unsupported 6-cation-layer (100) slab cleaved from ferroelectric o-Hf0.5Zr0.5O2 (Pca21), polar axis c, Hf and Zr in alternate planes, 1×2 cell, bare, doped with 1 Ti for Hf per 51 Å² cell, dopants in the second cation layer at the face with the lower vacuum level before doping by one-shot HSE06 on r2SCAN+rVV10 orbitals and geometries (remark: not checked against measurements) => energy to dissolve rutile TiO2 in the host and precipitate monoclinic HfO2 -0.009 eV per Ti
a free-standing (101) film of 6 cation layers cut from tetragonal (P42/nmc) ZrO2, indexed on a 3.6 × 3.6 × 5.2 Å cell, bare, doped with 1 Ti for Zr per 45 Å² cell, dopants in the outermost cation layer by r2SCAN on r2SCAN+rVV10 geometries (remark: not checked against measurements) => energy to dissolve rutile TiO2 in the host and precipitate monoclinic ZrO2 0.214 eV per Ti, vacuum-level step change ΔΔE_vac (doped minus undoped, dopant side minus opposite side) -0.10 eV
unsupported (101) nanosheet comprising 6 cationic layers of t-HfO2 (P42/nmc), indexed on a 3.6 × 3.6 × 5.2 Å cell, bare, doped with 1 Ti for Hf per 45 Å² cell, dopants in the second cation layer by one-shot HSE06 on r2SCAN+rVV10 orbitals and geometries (remark: not checked against measurements; the doped film is only metastable) => energy to dissolve rutile TiO2 in the host and precipitate monoclinic HfO2 0.108 eV per Ti